DFT results

Q: What does HSE12+SOC give for Pb3CdS4 (Imm2, orthorhombic)?
A: The me* is 0.22 m₀.

Task: estimate the r2SCAN+SOC result for a neutral H_i center in Ta2V3Sn (P6_3/mmc, hexagonal) (simulation box of 36 atoms).
Answer: density of electronic states g(E) within roughly 0.4 eV on either side of the Fermi level 1.000 states/eV per atom